Computed values

* InGaZnO4 in the amorphous state, O vacancy (charge +1; the missing O was bonded to 3 In and 1 Ga; nearest metals In at 2.0 Å, In at 2.1 Å, In at 2.4 Å, Ga at 2.4 Å and Ga at 2.9 Å): r2SCAN (remark: not checked against measurements; a learned potential made the glass; this form is never the stable one in HSE06) standard deviation of the full EPR spectrum due to In, Ga and H hyperfine splittings 450.9 mT, residual In, Ga and H hyperfine-induced ESR width without the dominant nucleus (SD of the full spectrum about its centre) 41.1 mT, participation ratio (PR) of the spin density as a fraction of a roughly 170-atom cell 0.041
* gas-phase ion-pair formation e⁻ + AsH(NMe2) → AsH⁻ + NMe2⁺ + e⁻: CCSD(T)//ωB97X-D3(BJ) (remark: not checked against measurements; a ground state's spin is unsure; the ion is taken intact, though it has a lower isomer) thermochemical threshold at 0 K 10.24 eV
* Mo(110) surface with a 1/2 ML (2×1) oxygen overlayer in threefold sites, surface Mo atom (bonded to H, O and 10 Mo; 1.1 Å below the adsorbate-free surface's top heavy atom) beside the adsorbed product of the step N2H4 → NHNH2* + H* (N2H4 dissociates at a bond to H), coverage 0.89 per nm²: RPBE ΔSCF on r2SCAN+rVV10 geometries (remark: the product may have lower forms) Mo 3d5/2 core-level binding energy (CLBE, Fermi-level reference, aligned to one measured peak) 228.06 eV, Mo 3d5/2 core-level shift with respect to the substrate line 0.16 eV
* a-InGaZnO (In:Ga:Zn = 1:1:2), O atom (bonded to 2 In, 1 Ga and 1 Zn at 2.03 to 2.19 Å), defect-free, quenched sample 3: r2SCAN with semicore states (remark: such values missed their lab check; a learned potential made the glass) ¹⁷O quadrupole coupling C_Q (eQV_zz/h) 3.26 MHz
* fourth transition state in the aqueous cleavage of the Al-O bond of Al(OH)2(H2O)-OSi(OH)3 (a cluster model of a silicate of Al) by oxalic acid, 3 further explicit waters, etchant at 1 mol/L, a path on which the metal first binds the new group; at this point: Al-O breaks: ωB97M-V/SMD//B3LYP-D4 Wiberg index of the scissile Al–O bond to the leaving group 0.07, IAO charge on the central Al atom 1.51 e, IAO partial charge of the leaving oxygen atom -0.91 e
* initially bare bixbyite Y2O3(111), after adsorbing 1.5 HF per nm², 1.94 nm² cell: r2SCAN+rVV10 (remark: from a provisional projection) avg. ICOHP (O–Y back bonds, intact), before modification, surface O binding 1 added H -4.43 eV, back-bond strength as mean ICOHP after modification, intact O–Y bonds of surface O bonded to 1 added H -2.54 eV
* VF3 [No. 167]: RPBE//rev-vdW-DF2 (remark: open d shells are described poorly without a U; only collinear orders in a small cell were searched) total magnetic moment per formula unit 2 Bohr magnetons, site magnetic moment (max.) 1.85 Bohr magnetons
* 0.25 ML O(fcc)/Ir(111)-(2×2), C atom (bonded to 2 H and 2 C; 4.1 Å above the adsorbate-free surface's top heavy atom) of intact adsorbed Ru(EtCp)2, coverage 0.98 per nm²: r2SCAN+rVV10 (remark: partly dissociated, with a bond stretched by over 18%) r(C-H) 1.09 Å, shortest C–C bond length 1.49 Å, longest C–C bond length 1.53 Å
* the reaction dmap* + H2O* → Hdmap* + OH* on Ni(111), Hdmap: 1-dimethylamino-2-propanol, dmap: 1-dimethylamino-2-propoxide: harmonic transition-state theory on r2SCAN+rVV10//rev-vdW-DF2 (remark: the same calculation in rev-vdW-DF2 missed its lab check on barriers) log10(k_f/s⁻¹) at 200 °C, per site at unit coverages 5.7, log10(k_f/s⁻¹) at 300 °C, per site at unit coverages 6.7, log10(k_f/s⁻¹) at 400 °C, per site at unit coverages 7.3, 300 °C reverse rate constant per site at unit coverages, log10(k/s⁻¹) 11.4
* clean TiN(100) slab, C atom (bonded to 2 H, C and I) of intact adsorbed EtI, coverage 0.86 per nm²: r2SCAN ΔSCF on r2SCAN+rVV10 geometries (remark: its lab check passed, but had no case like this) C 1s core-level binding energy (CLBE, Fermi-level reference, aligned to one measured peak) 285.13 eV
* isolated Mn⁰–Ga⁰ atom pair, lowest electronic state found: scalar-relativistic r2SCAN energy spacing of the two most stable electronic configurations identified at an interatomic distance of 0.5 Å 0.78 eV, energy spacing of the two most stable electronic configurations identified at an interatomic distance of 0.6 Å 0.64 eV, energy spacing of the two most stable electronic configurations identified at an interatomic distance of 0.7 Å 0.55 eV, energy spacing of the two most stable electronic configurations identified at an interatomic distance of 0.8 Å 0.71 eV, energy spacing of the two most stable electronic configurations identified at an interatomic distance of 1.1 Å 0.11 eV, energy spacing of the two most stable electronic configurations identified at an interatomic distance of 1.2 Å 0.23 eV
* bare Ru(0001), C atom (bonded to 3 H and Al, and to Ru of the surface; one of 2 alike) of intact adsorbed AlMe2(OiPr), coverage 0.99 per nm²: PBEsol ΔSCF on r2SCAN+rVV10 geometries (remark: not checked against measurements; at best metastable, as a reacted form is lower) C 1s binding energy shift relative to C bonded to 3 H and Al in gas-phase dimethylaluminum isopropoxide, after adding the work function of the adsorbate-free surface -0.94 eV
* rock salt-type AlN:Zn,Ta (25% Zn, 12.5% Ta, relative to all cations), stress-free, one quasi-random Al30Zn12Ta6N48 cell: r2SCAN+rVV10 (remark: not checked against measurements) a-axis lattice parameter 4.176 Å
* w-AlN, H_i–C_N center, charge +1, spin 1/2, about Cs symmetry, nucleus: Al with 3 N at 1.84 to 1.85 Å and 1 C at 2.22 Å, 2.22 Å from the atom with the most spin: PBEsol on HSE06 geometries (remark: the isotropic part lacks core polarization) ²⁷Al Fermi contact coupling A_iso -12.9 MHz, axial hyperfine coupling constant b of ²⁷Al with A∥ = a + 2b 8.02 MHz
* HF adsorbed on a free monolayer of h-BN, coverage 0.74 per nm², intact: RPA+rSE@PBEsol//r2SCAN+rVV10 (remark: not checked against measurements) binding energy to the surface (negative if bound) -0.18 eV
* tetragonal (P42/nmc) HfO2 with La on 12.5% of the cation sites and Nb on 12.5% of the cation sites, stress-free, one quasi-random Hf24La4Nb4O64 cell: HSE06 (remark: not checked against measurements; the tetragonal cell is distorted, and is tetragonal only on average) calculated E_gap (counting any defect levels) 4.72 eV
* B–O bond cleavage in B(OH)2-OSi(OH)3 (a borosilicate glass cluster model) by HF in aqueous solution, 3 further explicit waters, etchant at 1 mol/L, associative path: DLPNO-CCSD(T)/CBS//B3LYP-D4 plus ωB97M-V/SMD solvation (remark: this method missed its lab check; the change with temperature is unreliable) log10 k (Eyring, per bond, k in s⁻¹, 80 °C, 1 M etchant) 2.3
* a-GaZnO (Ga:Zn = 5:1), O atom (bonded to 2 Ga and 1 Zn; 3.99 Å from the defect) at interstitial H (charge +1; as a hydroxyl; nearest metals Ga at 2.5 Å, Zn at 2.6 Å, Ga at 2.8 Å, Ga at 3.4 Å and Zn at 3.5 Å): HSE06 on r2SCAN geometries (remark: such values missed their lab check; a learned potential made the glass; includes a lasting rearrangement of the glass) ¹⁷O quadrupole coupling C_Q (eQV_zz/h) 5.68 MHz
* amorphous-phase HfO2, θ(F) = 6.7 nm⁻², reaction Hf* + 4 F* + 4 Zn(C2H5)2(g) → Hf vacancy + Hf(C2H5)4(g) + 4 ZnF(C2H5)(g) at a top Hf atom (originally bonded to 5 F and 1 O), 1.19 nm² cell: RPBE//r2SCAN+rVV10 (remark: r2SCAN+rVV10 missed its lab check on which materials etch; one patch of a glass that a learned potential made; the surface is metastable, as it has a lower form) net reaction energy per atom removed 6.53 eV
* gaseous RuO2F2, name: difluorodioxoruthenium: ωB97M-V//ωB97X-D3(BJ) O 2p character of the excess-electron orbital in the relaxed anion 48 %, Ru 4d character of the excess-electron orbital in the relaxed anion 46 %, F 2p character of the excess-electron orbital in the relaxed anion 4 %, RMS radius of the excess-electron orbital in the relaxed anion 1.4 Å
* α-quartz SiO2 [P3221], C on Si's site, charge +1, spin 1/2, about C1 symmetry: DD-PBE0 on HSE06 geometries total spin-up minus spin-down population of the C atoms 0.00 electrons, total spin-up minus spin-down population of the O atoms 1.00 electrons, total spin-up minus spin-down population of the Si atoms 0.00 electrons
* Cu [Fm-3m], Se on Cu's site at the intrinsic stacking fault on (111): r2SCAN (remark: not checked against measurements) E_seg at the site nearest the fault plane, negative for binding -0.149 eV
* V_O in a-Ga-Zn-O (Ga:Zn = 1:5), 150-atom sample no. 7, Fermi level at the conduction band minimum, against ½O2: HSE06 (remark: a learned potential made the glass; not checked against measurements) site-minimum formation energy, charge 0 2.69 eV
* gaseous YCl3(OMe2), name: trichloro(dimethyl ether)yttrium: ωB97M-V//ωB97X-D3(BJ) Cl 3p character of the orbital vacated on vertical ionization 99 %, root-mean-square radius of the orbital emptied on vertical ionisation 2.6 Å